DFT results

r²SCAN+rVV10 run on trigonal Tl2CrF6(10-11) slab (space group P-3m1, No. 164), 10.4 Å thick layer finished: net magnetization = 0.22 Bohr magnetons per atom
hybrid DFT (HSE06) run on monoclinic Ba2BiTaO6, Ru_Ta center, 1 of 4 replaced (remark: doubtful: it includes the strain energy of another functional's geometry) finished: ΔE_sub = 7.29 eV